{"formula": "m-hafnium oxide", "case": "Ta(Hf), charge 0, spin 1/2, about C1 symmetry, nucleus: O with 2 Hf at 2.04 to 2.14 Å and 1 Ta at 2.05 Å, 2.05 Å from the atom with the most spin", "xc": "r2SCAN on HSE06 geometries", "remark": "the sign means little, as η is near 1", "¹⁷O quadrupole coupling constant [MHz]": -1.33}
{"formula": "low quartz (silica)", "case": "Se(O), charge +1, spin 1/2, about C1 symmetry, nucleus: O with 2 Si at 1.59 to 1.64 Å, 3.0 Å from the atom with the most spin", "xc": "r2SCAN on HSE06 geometries", "¹⁷O quadrupole coupling constant [MHz]": -5.07, "local spin population from Voronoi analysis [electrons]": 0.026}